Calculated properties

formula  space group  system  theory  remark  density of states within about 0.2 eV of the Fermi energy [states/eV per atom]
(11-20) RuCoNiAl6 surface  P3m1  6.0 Å thick film  GGA-PBEsol  doubtful  0.534